Simulation summary

Cd5S2Se3 (I4/mmm, #139), -3.6% strain applied along the [001] axis; r²SCAN; mean transverse strain 1.130 %
Cu5SiSn (P4/mmm, #123), -3% strain applied along the [110] axis; r²SCAN; mean transverse strain 1.199 %
Bi2FeO6Sr (R3, #146), +1% strain applied along the [0001] axis; r²SCAN; mean transverse strain -0.260 %
Cr2B (I4/mcm), -1% uniaxial strain along [001]; r²SCAN; mean transverse strain 0.289 %
MnPt7 (I4/mmm, #139), +1% strain applied along the [110] axis; GGA-PBEsol; mean transverse strain -0.341 %
C2N2NbTi3 (R3m, #160), -3% strain applied along the [11-20] axis; r²SCAN; mean transverse strain 0.716 %
InSSbSe2 (P3m1, #156), -1% strain applied along the [11-20] axis; r²SCAN+D3(BJ); mean transverse strain 0.414 %
anti-CdI2-type OTi2, -0.5% strain applied along the [0001] axis; r²SCAN; mean transverse strain 0.124 %
ε-In2S3, -1% strain applied along the [11-20] axis; HSE; mean transverse strain 0.367 %
InIrRh6 (P4/mmm, #123), +1.5% strain applied along the [001] axis; r²SCAN; mean transverse strain -0.451 %
In6O12W (R-3, #148), +1.2% strain applied along the [0001] axis; r²SCAN; mean transverse strain -0.393 %
Al2PdPt3Y2 (P3m1, #156), -1.5% strain applied along the [0001] axis; r²SCAN; mean transverse strain 0.438 %
delafossite AgGaO2 (R-3m, #166), +1.6% strain applied along the [0001] axis; HSE; mean transverse strain -0.322 %
AsPdRh (P-62m, #189), -2% strain applied along the [0001] axis; r²SCAN; mean transverse strain 0.703 %
CrN4RuV2 (P3m1, #156), -2.4% strain applied along the [1-100] axis; r²SCAN; mean transverse strain 0.571 %
Co8Pt (I4/mmm), +0.5% uniaxial strain along [110]; GGA-PBEsol; mean transverse strain -0.183 %
O4Sn2Ti (P42/mbc, #135), -1.5% strain applied along the [110] axis; r²SCAN; mean transverse strain 0.305 %
Au2Ga2In (P63/mmc, #194), +1% strain applied along the [0001] axis; r²SCAN; mean transverse strain -0.337 %
CMg2NTi4 (P-3m1, #164), -3% strain applied along the [0001] axis; r²SCAN; mean transverse strain 0.333 %
Mg3S4Se2Zn3 (P3m1, #156), -2% strain applied along the [1-100] axis; HSE; mean transverse strain 0.648 %
C3GeSi3Sn (P3m1, #156), -3% strain applied along the [0001] axis; r²SCAN; mean transverse strain 0.538 %
B2Co9Ge4 (I-42m, #121), +1.5% strain applied along the [001] axis; r²SCAN; mean transverse strain -0.409 %
Ga2NbV2 (P4/mbm, #127), -2.4% strain applied along the [110] axis; r²SCAN; mean transverse strain 0.723 %
BeMg2Te5Zn2 (I-4m2, #119), -0.8% strain applied along the [110] axis; HSE (remark: doubtful: the cell may not be fully relaxed); mean transverse strain 0.180 %